formula  symmetry  system  theory  result
monoclinic Na$_2$CdPbO$_4$  P2/m, #10  substitutional Bi impurity at the Pb site (BiPb), 1 in 4  HISS  computed highest occupied to lowest unoccupied eigenvalue gap 0.811 eV; net spin magnetic moment per cell 1 μB; largest local spin magnetic moment μ$_{spin}$ 0.218 μB
orthorhombic CoGe (100) surface  Pnma, #62  5.4 Å film  GGA-PBEsol  average DOS within approximately ±0.2 eV of the Fermi level 0.904 states/eV per atom; spin polarisation in the vicinity of the Fermi level -46.76 %; largest local spin magnetic moment μ$_{spin}$ 1.036 μB
WVS₃Se  P3m1, #156  v(V) (q = 0) defect (next to 3 S and 3 Se), 36-atom supercell  vdW-DF  largest local spin magnetic moment μ$_{spin}$ 0.846 μB
orthorhombic Cd$_2$Zn$_3$S$_4$Se (100) surface  Imm2, #44  3.9 Å film  HSE06 hybrid DFT  computed electronic band gap 3.31 eV